Simulation summary

orthorhombic ordered AlP0.25As0.75 (Pmm2), neutral P-on-As antisite (site 1 of 2), 32-site supercell, all Δμ = 0 relative to the elemental phases by SCAN (remark: doubtful: it includes the strain energy of another functional's geometry) → formation energy -0.3 eV
ZrHf2N4 (Pm), neutral F interstitial, 28-atom cell, from the pure elements by SevenNet-l3i5 (machine-learned potential) → formation energy -3.2 eV
GeBi2Se2Te2 (R3m), neutral Se-on-Bi antisite (site 1 of 2), 28-atom cell, from the pure elements by PET-OMat-S (machine-learned potential) (remark: doubtful: it includes the strain energy of another functional's geometry) → formation energy 1.1 eV
triclinic Ti6HfN7 (P-1), neutral Hf-on-Ti antisite (site 2 of 3), 28-site supercell, all Δμ = 0 relative to the elemental phases by r2SCAN meta-GGA (remark: doubtful: it includes the strain energy of another functional's geometry) → formation energy 0.0 eV
monoclinic Ga4In2AsSb5 (Pm), neutral vacant Ga site (site 3 of 4), 24-site supercell, all Δμ = 0 relative to the elemental phases by GGA-PBEsol → formation energy 1.5 eV
WMoS2Te2 (P-6m2), neutral Te-on-W antisite, 24-atom cell, from the pure elements by optB86b-vdW (remark: doubtful: it includes the strain energy of another functional's geometry) → formation energy 4.0 eV
hexagonal ordered Sn1.5Si1.5N4 (P-6), neutral vacant N site (next to 1 Si), 28-site supercell, all Δμ = 0 relative to the elemental phases by DFT-LDA (remark: doubtful: it includes the strain energy of another functional's geometry) → formation energy 2.2 eV
ZnS (R3m), neutral Zn vacancy (site 1 of 4), 32-atom cell, Zn-rich by GGA-PBEsol → formation energy 4.0 eV
PbSiC2 (P3m1), neutral C vacancy (site 4 of 6), 36-atom cell, from the pure elements by r2SCAN meta-GGA (remark: doubtful: it includes the strain energy of another functional's geometry) → formation energy 3.4 eV
trigonal Sr3Al3Si2TaO14 (P321), neutral vacant O site (next to 1 Al and 1 Ta), 46-site supercell, all Δμ = 0 relative to the elemental phases by MACE-MPA-0 (machine-learned potential) → formation energy 6.3 eV
Mg2SnGeO6 (R3), neutral Mg vacancy (site 1 of 2), 40-atom cell, from the pure elements by GGA-PBE → formation energy 8.5 eV
tetragonal CuIr (P4/mmm), neutral vacant Cu site, Cu-rich case, periodic cell with 32 atoms by GGA-PBEsol → formation energy 1.6 eV
NiSi3P4 (I-42m), neutral F interstitial, 32-atom cell, from the pure elements by DFT-LDA (remark: doubtful: it includes the strain energy of another functional's geometry) → formation energy -1.1 eV
tetragonal HfO2 (P42/nmc), neutral vacant Hf site, O-rich case, periodic cell with 48 atoms by GGA-PBEsol (remark: doubtful) → formation energy 6.0 eV
GeHf3O8 (P-4m2), neutral Hf vacancy (site 1 of 2), 24-atom cell, from the pure elements by MACE-MPA-0 (machine-learned potential) → formation energy 17.1 eV
trigonal Na2BaS2 (P-3m1), neutral vacant S site, 30-site supercell, all Δμ = 0 relative to the elemental phases by GGA-PBEsol → formation energy 4.3 eV
orthorhombic BiSeI (Pnma), neutral vacant Bi site, 24-site supercell, all Δμ = 0 relative to the elemental phases by DFT-LDA (remark: doubtful: it includes the strain energy of another functional's geometry) → formation energy 3.1 eV
trigonal ordered MoS0.5Se1.5 (P-3m1), neutral native S interstitial, 36-site supercell, all Δμ = 0 relative to the elemental phases by optB88-vdW (remark: doubtful: it includes the strain energy of another functional's geometry) → formation energy 2.2 eV
CuPt-ordered In0.5Ga0.5Sb (R3m), neutral vacant In site, 28-site supercell, all Δμ = 0 relative to the elemental phases by GGA-PBE (remark: doubtful) → formation energy 2.1 eV
monoclinic SnGeSi4 (P21), neutral vacant Sn site, 24-site supercell, all Δμ = 0 relative to the elemental phases by r2SCAN meta-GGA → formation energy 3.5 eV
cubic ordered Zn0.5Cd0.5Al2O4 (F-43m), neutral vacant Al site, 28-site supercell, all Δμ = 0 relative to the elemental phases by SevenNet-0 (machine-learned potential) → formation energy 10.9 eV
ordered BiSbSe0.5Te2.5, neutral vacant Bi site (next to 1 Se and 5 Te) in a sheet, 20-site supercell, all Δμ = 0 relative to the elemental phases by SevenNet-l3i5 (machine-learned potential) → formation energy 1.5 eV
alpha-Ga2O3, neutral vacant O site, Ga-rich case, periodic cell with 40 atoms by WC (remark: doubtful: it includes the strain energy of another functional's geometry) → formation energy 1.5 eV
orthorhombic Hf3Si3P8 (Imm2), neutral vacant P site (site 3 of 4), 28-site supercell, all Δμ = 0 relative to the elemental phases by DFT-LDA → formation energy 0.2 eV
hexagonal MoTaS4 (P-6m2), neutral vacant Ta site, biaxially strained by +1% in the (0001) plane, supercell of 24 atoms, pure-element chemical potentials by PBE+D3(BJ) → formation energy 5.6 eV
trigonal Ga5InN6 (P3m1), neutral vacant N site (site 1 of 6), 36-site supercell, all Δμ = 0 relative to the elemental phases by r2SCAN meta-GGA → formation energy 3.5 eV
trigonal InScYN3 (P3m1), neutral Sc-on-In antisite, 24-site supercell, all Δμ = 0 relative to the elemental phases by r2SCAN meta-GGA → formation energy -4.3 eV
monoclinic ordered Sn0.8Ge0.2Se0.2Te0.8 (Cm), neutral Se-on-Sn antisite (site 4 of 4), 30-site supercell, all Δμ = 0 relative to the elemental phases by GGA-PBEsol → formation energy 1.3 eV
Sb2OTe2 (C2/m), neutral O vacancy, 30-atom cell, from the pure elements by PBE+D3(BJ) → formation energy 3.2 eV
orthorhombic ordered Zr0.25Ti0.75O2 (C222), neutral vacant Ti site (site 2 of 2), 36-site supercell, all Δμ = 0 relative to the elemental phases by GGA-PBEsol → formation energy 15.6 eV
trigonal ordered SnS1.5Se0.5 (P3m1), neutral vacant Se site, 24-site supercell, all Δμ = 0 relative to the elemental phases by DFT-LDA → formation energy 1.4 eV
GaAlAsSb (Pmm2), neutral As-on-Ga antisite, 32-atom cell, from the pure elements by GGA-PBE → formation energy 1.3 eV